Simulation summary

the aqueous cleavage of the Si-O bond of Si(OSiH3)2(CH3)-OSiH3 (a cluster model of a low-k organosilicate) by F⁻, 3 further explicit waters, etchant at 1 mol/L, associative path by ωB97M-V/SMD//B3LYP-D4 (remark: this method missed its lab check) => gas-phase ΔEel part of the activation Gibbs energy at 25 °C -72.3 kJ/mol, continuum solvation contribution to the Gibbs energy of activation at 25 °C 71.9 kJ/mol, zero-point correction to the Gibbs free energy barrier at 25 °C 13.6 kJ/mol, thermal enthalpy contribution to ΔG‡ at 25 °C -5.9 kJ/mol, −TΔS‡ at 25 °C 72.1 kJ/mol
MgO (Fm-3m), C on O's site, charge +2, spin 1, about C2v symmetry, nucleus: Mg with 5 O at 1.90 to 2.16 Å and 1 C at 2.10 Å, 2.1 Å from the atom with the most spin, mean of 2 alike by DD-PBE0 on HSE06 geometries (remark: this charge is never the stable one; the isotropic part lacks core polarization) => isotropic hyperfine constant a(²⁵Mg) 1.07 MHz, axial component b of the ²⁵Mg hyperfine tensor (A∥ = A_iso + 2b) -0.82 MHz
amorphous indium gallium zinc oxide with an atomic ratio of In:Ga:Zn = 1:3:2, Ga atom (bonded to 4 O at 1.80 to 1.88 Å) (the higher in coupling of 2 such), quenched sample no. 5, free of defects by r2SCAN (remark: such values missed their lab check; a learned potential made the glass) => NQCC C_Q for Ga-71 17.3 MHz, quadrupole asymmetry parameter η 0.35
GaN (P63mc), wurtzite structure, under a constant hydrostatic tension of 2 GPa, in tension along [2-1-10], other stresses relaxed, stress and strain counted from the hydrostatic state by r2SCAN (remark: not checked against measurements) => ideal tensile strength (first maximum of the true stress) 38.3 GPa, engineering strain corresponding to the ideal tensile strength 25 %
sinoite (disilicon dinitride oxide), oxygen divacancy (Vac(O)–Vac(O)), charge +1, spin 1/2, about Cs symmetry, nucleus: N with 3 Si at 1.69 to 1.78 Å, 1.69 Å from the atom with the most spin, mean of 2 alike by HSE06 (remark: this charge is never the stable one) => p-orbital spin population in the atom's PAW sphere 0.039 electrons
4H-carborundum, vacancy-F pair (Vac(Si)–F(i)), 4H polytype, charge -1, spin 1, on the hexagonal site of Si, about Cs symmetry, nucleus: Si with 4 C at 1.82 to 1.90 Å, 1.82 Å from the atom with the most spin, mean of 4 alike by DD-PBE0 on HSE06 geometries (remark: the isotropic part lacks core polarization) => Si-29 contact hyperfine constant 11.4 MHz, silicon-29 dipolar hyperfine coupling constant (A∥ − A_iso)/2 0.21 MHz
Pt(OH)6²⁻ (aq), singlet state, octahedral geometry by B3LYP-D4/C-PCM with no outer waters => O-H bond distance (most positive H) 0.970 Å, vibrational zero-point energy 207.1 kJ/mol, harmonic symmetric stretching wavenumber νs(Pt–ligand) 545 cm-1, CN(Pt) 6
AlOF in amorphous form, reaction Al* + 3 F* + Sn(acac)2(g) → Al vacancy + AlF2(acac)(g) + SnF(acac)(g) at a top Al atom (originally bonded to 4 F and 2 O), reconstructed surface, 1.39 nm² cell by RPBE//r2SCAN+rVV10 (remark: r2SCAN+rVV10 missed its lab check on which materials etch; one site of one small amorphous model) => overall reaction energy, normalized per atom removed 1.59 eV
W–O bond cleavage in WO2(OH)-OWO2OH (a cluster model of WO3) by HCl in aqueous solution, 3 additional explicit water molecules, 1 M preassociated etchant, incoming ligand binds to the metal first by ωB97M-V/SMD//B3LYP-D4 (remark: this method missed its lab check; includes the metal's uptake of water; the metal may hold too few waters; forms with a further bridge, which can be much lower, were left out) => electronic energy ΔE of the prereaction complex referenced to the free reactants -99.8 kJ/mol, ΔE_elec of TS1 (W-Cl formation) vs. separated reactants -87.0 kJ/mol, electronic energy of the first intermediate (bond intact, new non-water ligand on the metal) relative to the separated reactants -109.2 kJ/mol, ΔE_elec of the H-transfer transition state TS2 vs. separated reactants -65.9 kJ/mol, Eel(INT2) − Eel(separated reactants) with the bond intact and a new non-H2O ligand on the metal -86.3 kJ/mol, electronic energy of the post-reactive complex measured from the reactants at infinite separation -41.2 kJ/mol
nickel monoaluminide (Pm-3m, no. 221), vacancy-assisted Fe migration, substituting for Ni, as a complex with a vacant Ni site by PBEsol on r2SCAN geometries (remark: not checked against measurements; an upper bound; activation energies built on it missed their lab check) => activation energy for migration in three dimensions 2.95 eV, highest saddle-point energy for solute jumps, relative to the most stable solute–vacancy pair 2.95 eV
SnF4(001) surface, ligand transfer F* + SiCl2(CH3)2 → Cl* + SiFCl(CH3)2, which hands Cl to a top Sn atom (originally bonded to 6 F), cell area 1.65 nm² by r2SCAN+rVV10 (remark: not checked against measurements) => E_ads before reaction (negative = bound) -0.40 eV, overall reaction energy, separated reactants to separated products -0.77 eV, energy of the adsorbed products relative to the separated reactants, before desorption -1.25 eV, ΔE_des of the gaseous product 0.48 eV
a-SiBCN containing 8 at.% H (Si28B24N54C8H10 cell), reaction B-N + H2O → B-OH + H-N of one molecule with one B-N bond, at one 1.51 Å bond picked as typical, with the attacked B bonded to 2 N and 1 C, and the leaving N to 1 B and 2 Si at angles of 124° and 140° to the bond, in the product by r2SCAN+rVV10 (remark: the glass is a bond-switching model) => leaving-group distance d(B–N_lg) at the attacked B 2.62 Å, distance from the molecule-derived O to the attacked B site 1.37 Å, distance between the attacking molecule's oxygen and the transferring hydrogen 2.15 Å, leaving N–transferred H separation 1.01 Å
CH3CH2CH3* on Ir(211) by detailed balance with unit sticking on r2SCAN+rVV10//rev-vdW-DF2 (remark: the same calculation in rev-vdW-DF2 missed its lab check on binding energies) => log10(k_des/s⁻¹) at 200 °C 7.9, log10(k_des/s⁻¹) at 300 °C 9.2, log10(k_des/s⁻¹) at 400 °C 10.1
the gas-phase dissociative electron attachment e⁻ + CoCl(CO)2 → Co(CO)2 + Cl⁻ by CCSD(T)//ωB97X-D3(BJ) (remark: not checked against measurements) => thermochemical onset at 0 K 0.14 eV
gaseous InCl2(dmp)⁻, doublet, anion of: dichloro(3-dimethylaminopropyl)indium by ωB97X-D3(BJ) => minimum In–Cl distance between central atom and ligand 2.494 Å, center-to-ligand d_max(In–Cl) 2.510 Å, centre-to-ligand In–C distance 2.208 Å, In–N interatomic distance 2.838 Å, narrowest C–In–Cl angle 101 °, max. bond angle C-In-Cl 103 °
rutile TiO2, (001) film strained to 25% of the lattice mismatch with IrO2, space group P42/mnm, ideal rutile axes with a ≤ b by LDA (remark: not checked against measurements) => a 4.524 Å, cell parameter along the b axis 4.524 Å, unit cell parameter c 2.931 Å, formula unit volume Vfu 29.99 Å3
gaseous RuH(CO)3, name: tricarbonylhydridoruthenium by ωB97M-V//ωB97X-D3(BJ) => Ru 4d weight in the hole orbital created by vertical ionization 88 %, O 2p weight in the hole orbital created by vertical ionization 7 %, C 2p weight in the hole orbital created by vertical ionization 5 %, rms radius of the orbital vacated by ionization without geometry relaxation 1.3 Å
amorphous InGaZnO4, O atom (bonded to 2 In and 2 Zn; 3.60 Å from the defect) at interstitial H (charge -1; as a hydroxyl; nearest metals Ga at 2.7 Å, In at 2.8 Å, In at 2.8 Å, Zn at 2.9 Å and In at 2.9 Å) by LAK on r2SCAN geometries (remark: such values missed their lab check; a learned potential made the glass; it may ionize in a larger cell; metals trap two of the electrons, and in HSE06 such forms are almost never as stable as charge +1) => ¹⁷O quadrupolar coupling constant C_Q 1.99 MHz
electron-impact fragmentation of ZrH3(SH) gas into the cation ZrH2(SH)⁺ and the atomic anion H⁻ by r2SCAN-D4//ωB97X-D3(BJ) (remark: not checked against measurements) => thermochemical onset at 0 K 9.46 eV
gas-phase dissociative electron attachment e⁻ + GeH3(NHMe) → GeH2(NHMe) + H⁻ by CCSD(T)//ωB97X-D3(BJ) (remark: not checked against measurements) => thermochemical onset at 0 K 2.72 eV
solid Rh(C8H8)(C5H5) (C8H8 has SMILES C1=CC=CC=CC=C1), molecular crystal, space group P21/c, 4 formula units per primitive cell, hypothetical packing copied from the Co analogue by r2SCAN-D4//rev-vdW-DF2 (remark: the same calculation in rev-vdW-DF2 missed its lab check on differences between like compounds) => sublimation energy excluding zero-point and thermal contributions 94.3 kJ/mol, ΔH_subl at 298 K (est., static energy less 2RT) 89.4 kJ/mol, DFT-D4 dispersion term in the electronic sublimation energy 60.9 kJ/mol
elemental rhodium (Fm-3m, no. 225), (335) face, unreconstructed (111) vicinal by r2SCAN+rVV10 on rescaled PBEsol geometries (remark: not checked against measurements) => surface energy 2.91 J m⁻²
polar orthorhombic (Pca21) Hf0.5Zr0.5O2 with La on 6.25% of the cation sites and compensating vacancies on 1.56% of the O sites, (001) film at +2% biaxial strain, one quasi-random Hf15Zr15La2O63 cell, uniform polarization reversal with oxygen crossing the cation planes, through Pbcm by r2SCAN (remark: not checked against measurements) => polarization reversal barrier 162.9 meV per formula unit, relative energy of the reversed state (initial state = 0, dopants not redistributed) 8.0 meV per formula unit, ½ΔP on switching, c-axis component 71.2 μC/cm²
the gas-phase silylation MoH2Cp2 + SiH4 → MoH(SiH3)Cp2 + H2 by r2SCAN-D4//ωB97X-D3(BJ) (remark: not checked against measurements) => 298 K activation enthalpy for the singlet channel measured from the separated-reactant asymptote 180.4 kJ/mol
Hf at the Σ5 (310)[001] symmetric tilt grain boundary in bcc Mo, one solute atom per 0.78 nm² by PBEsol (remark: the same calculation in r2SCAN missed its lab check) => segregation energy at the preferred site with respect to the substitutional position in bulk Mo (negative = exothermic) -0.31 eV
PSb3Zr5 (P63/mcm, no. 193), DFT-r2SCAN optimised crystal structure by PBEsol + Boltzmann transport with a constant mean free path (remark: the same calculation in r2SCAN missed its lab check) => initial slope dρ_H/dB of the ordinary Hall resistivity for B ∥ a at 295 K (negative if electron-like) -4.66 ×10⁻¹⁰ m³/C, normal Hall coefficient at 295 K in a weak magnetic field parallel to c (negative for n-type conduction) -10.4 ×10⁻¹⁰ m³/C, direction-averaged ordinary low-field Hall coefficient RH at 295 K (negative for electrons) -6.57 ×10⁻¹⁰ m³/C
elemental silicon (Fd-3m, no. 227), B substituting for Si at the interstitial-type Frank partial, Burgers vector 1/3⟨111⟩, line along ⟨110⟩, fault plane (111), core structure: 5/7 ring, with every atom fourfold, one defect per 15.4 Å of line by r2SCAN (remark: this method missed its lab check; may be wrong, to judge by measurements) => Eb to the dislocation (q = -1, Eb > 0 attractive) 0.71 eV
SiF2 adsorbed on α-cristobalite SiO2(101) with 2.4 OSiMe3 and 2.4 OH per nm², coverage 0.61 per nm², reacted: SiCH3F2 (with CH3 from the surface, on Si) by ωB97M-V//r2SCAN+rVV10 (remark: not checked against measurements; one of several forms of this termination; other products may be lower) => reactive chemisorption energy, gas-phase reference (negative = exothermic) -1.48 eV
bare Ru(0001), reaction RuO4 → RuO3* + O* at a full inhibitor layer of CF3COOH (bound by CF3COOH → C2O2F3* + ½ H2; 6.3 per nm²), 1.57 nm² cell by rev-vdW-DF2//r2SCAN+rVV10 (remark: not checked against measurements; the inhibitors move aside, over an unknown barrier; the top may be a constrained point on the way into the layer) => saddle-point energy relative to the isolated reactants 2.94 eV, ΔETS = ETS(with inhibitor) − ETS(without inhibitor), best site on each surface 7.48 eV
the gas-phase dissociative ionization e⁻ + MoClI → MoCl⁺ + I + 2 e⁻ by ωB97M-V//ωB97X-D3(BJ) (remark: not checked against measurements; includes a large, rough spin-orbit shift) => thermochemical onset at 0 K 10.56 eV
amorphous Ta2O5 surface bearing 4.7 OH groups per nm², bis(2,4-dimethylpentadienyl)ruthenium adsorbed, supercell area of 1.27 nm² by r2SCAN+rVV10 (remark: one patch of a glass that a learned potential made; the slab has a lower form) => dipole moment change per cell upon adsorption (positive end outward = positive) 0.29 e Å, ZPE correction to E_ads 0.06 eV, harmonic ΔS of adsorption at 250 °C and 1 bar -199 J/(mol K)
bare RuAl(110), surface Ru atom (bonded to H, 6 Al and 4 Ru; 0.1 Å above the adsorbate-free surface's top heavy atom) beside reacted SiH(NMe2)3 (split into C6H18N3Si (on Ru) and H (on Ru)), coverage 1.00 per nm² by PBEsol ΔSCF on r2SCAN+rVV10 geometries (remark: its lab check passed, but had no case like this; its calibration, in a metal, may not carry over; other products may be lower) => Ru 3d5/2 core-electron binding energy (CEBE) from EF on a scale anchored to one measured line 278.59 eV